Simulation summary

ordered Hf0.5Zr0.5O2 in Pc, No. 7, scandium substituting for hafnium neighboring lanthanum substituting for hafnium, polar orthorhombic phase, Hf and Zr in alternate (001) planes, charge -1, spin 1/2, about C1 symmetry, nucleus: La with 8 O at 2.30 to 2.94 Å, part of the defect, 2.31 Å from the atom with the most spin
functional: HSE06
remark: this charge is never the stable one
net spin on the atom (in its Voronoi cell): 0.031 electrons
net s spin on the atom (in its PAW sphere): 0.004 electrons
net p spin on the atom (in its PAW sphere): 0.018 electrons
net d spin on the atom (in its PAW sphere): 0.007 electrons
net f spin on the atom (in its PAW sphere): 0.005 electrons

clean anatase TiO2(101), reaction SiH3(NiPr2) → SiH3* + NiPr2* (dissociative adsorption), in-plane supercell area of 1.16 nm²
functional: r2SCAN+rVV10
length of the new Si-O bond in the product: 1.65 Å
length of the new N-Ti bond in the product: 1.91 Å

bare monoclinic HfO2(001), surface Hf atom (bonded to 6 O; 0.9 Å below the adsorbate-free surface's top heavy atom) beside reacted SiMe3(NHSiMe3) (split into C3H10NSi (on Hf) and C3H9Si (on O)), coverage 0.95 per nm²
functional: HSE06 ΔSCF on r2SCAN+rVV10 geometries
remark: its lab check passed, but had no case like this; the surface is metastable, as it has a lower form; other products may be lower; less sure for a transition metal in a compound
core-level Hf 4f7/2 binding-energy shift (relative to the substrate's own line): -0.15 eV

reaction ScCp2Cl* → ScCp2* + Cl* on Sc/Si-terminated ScSi(010) (axes c < a < b)
functional: r2SCAN+rVV10//rev-vdW-DF2
remark: the same calculation in rev-vdW-DF2 missed its lab check
activation barrier from the adsorbed reactant: 0.30 eV
energy of the transition state relative to the gas-phase reactant: -2.26 eV

CuAl2 in I4/mcm, No. 140, freestanding (110) thin film (t = 3.11 nm), 29 atomic layers, Al termination on both faces, as-cut d_12 = 1.35 Å to the subsurface Al layer, ordered H overlayer on the top face, coverage 4.9 atoms nm⁻², T = 300 K, I ∥ [001], atomic-sphere projection
functional: r²SCAN
share of the ballistic conductance (layer 18 from the top, Al): 1.6 %
share of the ballistic conductance (layer 19 from the top, Cu): 8.1 %
share of the ballistic conductance (layer 20 from the top, Al): 1.5 %
share of the ballistic conductance (layer 21 from the top, Al): 3.3 %
share of the ballistic conductance (layer 22 from the top, Al): 1.5 %
share of the ballistic conductance (layer 23 from the top, Cu): 7.7 %

4H-SiC in P63mc, No. 186, carbon vacancy defect neighboring fluorine substituting for carbon, hk configuration on the C sublattice, M = 0 μB (q = +1) and 1 μB (q = 0), metastable geometry in the 0 charge state
functional: HSE06
remark: it has rearranged away from the named sites
transition level above valence band (+1/0): 2.37 eV
transition level below conduction band (+1/0): 0.77 eV

the transition state of the gas-phase protolysis RuCl3F + HF → RuCl2F2 + HCl, singlet path
functional: ωB97X-D3(BJ)
remark: spin-contaminated
Ru-Cl distance (breaking bond): 2.46 Å
Ru-Cl Mayer bond order (breaking bond): 0.58
H-F distance (breaking bond): 1.25 Å
H-F Mayer bond order (breaking bond): 0.33
Ru-F distance (forming bond): 2.00 Å
Ru-F Mayer bond order (forming bond): 0.50

extra O atom at an interstitial site near the amorphous Al2O3/amorphous SiO2 interface, d = 0.9 Å from interface 2 into a-Al2O3, bonding: 4 Al (q = +2), 4 Al (q = -2)
functional: TASK
remark: one site in one model; one charge is only metastable; the glass itself may hold the carrier; the defect moves or rebonds away from this site; not converged with the cell's size; the same calculation in HSE06 missed its lab check
transition level above valence band of amorphous Al2O3 (+1/0): -0.65 eV

α-Al2O3, oxygen self-interstitial neighboring lanthanum substituting for aluminum, charge 0, atom: O with 3 Al at 1.83 to 1.96 Å and 1 La at 2.51 Å, 2.5 Å from the defect
functional: PBEsol ΔSCF on r2SCAN geometries
remark: such values missed their lab check
core-level O 1s binding-energy shift (relative to the perfect crystal): -0.73 eV

excess Cd atom in non-crystalline Si3N4, charge state 0, averaged over cells
functional: r2SCAN+rVV10 on r2SCAN geometries
remark: not checked against measurements; a learned potential made the glass; the guest binds to a flaw of the glass in some cells; a lower path may be missing
barrier to migrate 10 Å from its lowest site: 5.04 eV

N on Si's site near the interface of pseudomorphic Si0.75Ge0.25 on Si(001), 3.1 Å into the Si0.75Ge0.25 from interface 1, at a site bonded to 4 Si
functional: r²SCAN
remark: one site in one model; the same calculation in HSE06 missed its lab check
transition level above valence band of Si0.75Ge0.25 (0/-1): 0.38 eV

hydroxylated hexagonal La2O3(0001), with 10.0 OH per nm², surface O atom (bonded to H and 2 La, and to Zr of the adsorbate; level with the adsorbate-free surface's top heavy atom) beside the adsorbed product of the step O-H* + O-Zr(NEtMe)3* → (O)2Zr(NEtMe)2* + HNEtMe (earlier: Zr(NEtMe)4 binds at O-H and loses NEtMe as HNEtMe), coverage 0.83 per nm²
functional: r2SCAN on r2SCAN+rVV10 geometries
remark: one of several forms of this termination; the surface is metastable, as it has a lower form; the product may have lower forms; a little less sure, as it converged slowly
Bader charge of O (with the core hole, counting its charge): -0.84 e